* CoMn2O4 (space group I41/amd): r2SCAN+U ω_max 689 cm⁻¹, frequency of the uppermost LO branch as q → 0 681 cm⁻¹, first moment of the normalized phonon density of states 363 cm⁻¹, Θ_D from the first moment of the phonon DOS 697 K, largest frequency gap in the phonon band structure 0 cm⁻¹, vibrational energy at 0 K 67.5 meV per atom